Simulation summary

Compound, Symmetry, Method, Direction-averaged linear CTE at 300 K (MLIP) [10⁻⁶/K], Grüneisen parameter γ at 300 K (MLIP), (∂P/∂T)_V at 300 K from a machine-learned interatomic potential [MPa/K], a-axis CTE at 300 K (MLIP) [10⁻⁶/K], Coefficient of thermal expansion in the b direction at 300 K calculated with a machine learning interatomic potential [10⁻⁶/K], Axial thermal expansivity (1/c)(dc/dT) at 300 K from an ML potential [10⁻⁶/K]
rhombohedral MgCu4Cd2, "R-3, no. 148", "a learned potential, quasi-harmonic to first order, on a structure that the potential relaxed and DFT didn't", 19.9, 2.02, 5.27, 19.4, 19.4, 20.9